amorphous In-Ga oxide (In:Ga = 2:1), Ga atom (bonded to 5 O at 1.85 to 2.24 Å), defect-free, quenched sample 5 by r²SCAN (remark: such values missed their lab check; a learned potential made the glass) → quadrupole coupling C_Q of ⁷¹Ga 16.8 MHz, field-gradient asymmetry η 0.47
amorphous GaZnO_x (Ga/Zn = 1/5), O atom (bonded to 4 Zn; 2.75 Å from the defect) at an O vacancy (charge +2; the missing O was bonded to 1 Ga and 3 Zn; nearest metals Zn at 1.8 Å, Zn at 2.1 Å, Zn at 2.3 Å, Ga at 2.5 Å and Zn at 3.2 Å) by LAK on r2SCAN geometries (remark: such values missed their lab check; a learned potential made the glass) → quadrupole coupling C_Q of ¹⁷O 1.69 MHz
monoclinic HfO2, P_i center, charge state +3, free-carrier scattering neglected, defect concentration 1 × 10²⁰ cm⁻³, directionally averaged by HSE06 (partly with r2SCAN force constants) + T-matrix and Boltzmann transport (remark: the same calculation in r2SCAN missed its lab check on dopants that give free carriers; the defect's scattering is probably a little low; the host's anharmonic force constants fit less well than usual) → lattice thermal conductivity at 300 K (free paths limited by boundaries to 20 nm) 4.21 W/(m K), lattice thermal conductivity at 300 K (free paths limited by boundaries to 100 nm) 6.12 W/(m K), lattice thermal conductivity at 300 K (free paths limited by boundaries to 1000 nm) 8.48 W/(m K)
a single Zr adatom at a B step (with a triangular microfacet) of Ti(0001) by r2SCAN+rVV10 (remark: this method missed its lab check on barriers) → hopping barrier along the step's foot 0.267 eV, barrier for descending the step by a hop, from its upper edge 1.392 eV, barrier for descending the step by exchange, from its upper edge 0.538 eV
bare wurtzite ZnO(10-10), ligand transfer O* + TaF5 → O-TaF4* + F*, which hands F to a top Zn atom (originally bonded to 3 O), 1.34 nm² cell by rev-vdW-DF2//r2SCAN+rVV10 (remark: not checked against measurements) → adsorption energy before reaction (negative if bound) -2.45 eV, reaction energy (from the separated reactants to the product) -1.59 eV, reaction energy (from the separated reactants to the product, at the best site found) -2.07 eV
oxygen vacancy (V_O) close to the interface of indium-terminated InP(001) with Al2O3, 1.1 Å into the amorphous Al2O3 from interface 1, the upper cation-terminated (001) face of InP against Al2O3, at a site bonded to 2 Al + 1 In by HISS (remark: one site in one model; a lower structure may be missing; the same calculation in HSE06 missed its lab check) → transition level above valence band of InP (+2/+1) 1.10 eV
hydroxylated (0001) surface of α-Al2O3 at a bridging OH coverage of 15.3 nm⁻², band of the antisymmetric C-H stretch of CH2 bonded to C and Si (mixed with the antisymmetric C-H stretch of CH3 bonded to C; one mode per cell) at the reacting site after the step O-H* + Si(nPr)Cl3 → O-Si(nPr)Cl2* + HCl, 1.4 nm² supercell by r2SCAN+rVV10 (remark: such values missed their lab check in r2SCAN+rVV10; the product may have lower forms) → harmonic wavenumber 3074 cm-1, anharmonic wavenumber (Morse estimate) 2945 cm-1, harmonic wavenumber with D in place of H 2273 cm-1
m-ZrO2, C_O-Cl_O, charge +3, on the O site with 3 Zr at 2.05 to 2.16 Å, atom: C with 2 O at 1.44 to 1.53 Å and 5 Zr at 2.44 to 2.83 Å, part of the defect by PBEsol ΔSCF on r2SCAN geometries (remark: such values missed their lab check; less sure, as charge may have moved towards the hole) → core-level C 1s binding-energy shift (relative to interstitial C at charge +4) -5.42 eV
arsenic vacancy (V_As) close to the interface of indium-terminated InAs(001) with HfO2, interface 1, upper (001) surface of InAs, cation-terminated, adjoining HfO2: site 5.0 Å within InAs, bonded to 4 In by HSE06 (remark: one site in one model; one charge is only metastable; this method missed its lab check; includes rebonding) → vertical level above valence band of InAs (charge +2 to +3) -0.48 eV, relaxation energy after the vertical transition (charge +2 to +3) 0.82 eV, mass-weighted displacement ΔQ between the charge states (+3/+2) 10.2 amu^½ Å
amorphous In-Ga-Zn oxide (In:Ga:Zn = 1:2:1), O atom (bonded to 1 In and 2 Ga; 3.89 Å from the defect) at an O vacancy with one H 3.9 Å away (charge -1; as H on metal; the missing O was bonded to 2 Ga and 1 Zn; the metals nearest to the vacant site are Ga at 1.3 Å, Ga at 2.1 Å, In at 2.1 Å, Ga at 3.3 Å and Ga at 3.4 Å) by r²SCAN (remark: not checked against measurements; a learned potential made the glass; metals trap two of the electrons, and in HSE06 such forms are almost never as stable as charge +1; without the cell's charged background, about 0.2 eV higher per unit of positive charge; with the core hole its sign may differ) → initial-state O 1s binding-energy shift (relative to its element's mean in the defect-free film) -0.41 eV, initial-state O 1s binding-energy shift (relative to the same atom without the defect) 0.04 eV
ZrO2 in the polar orthorhombic phase (space group Pca2_1, No. 29) with uncompensated V_O on 1.56% of O sites, Zr32O63 supercell of a (001) film at 0% biaxial strain, uniform switching path through Pbcm with oxygen crossing the cation planes by r²SCAN (remark: the same calculation in r2SCAN+rVV10 missed its lab check; real films switch at far lower fields) → intrinsic coercive field from the path's steepest slope (forward) 14.2 MV/cm, intrinsic coercive field from the path's steepest slope (backward) 14.3 MV/cm
amorphous InZnO_x (In/Zn = 1/2), O atom (bonded to 2 In and 1 Zn; to 2 In and 2 Zn without the defect; 2.84 Å from the defect) at an O vacancy holding one H (charge -1; as H on metal; the missing O was bonded to 3 Zn; nearest metals Zn at 1.7 Å, Zn at 1.7 Å, Zn at 2.8 Å, Zn at 3.1 Å and In at 3.1 Å) by HSE06 on r2SCAN geometries (remark: such values missed their lab check; a learned potential made the glass; it may ionize in a larger cell; metals trap two of the electrons, and in HSE06 such forms are almost never as stable as charge +1; includes a lasting rearrangement of the glass) → quadrupole coupling C_Q of ¹⁷O 3.82 MHz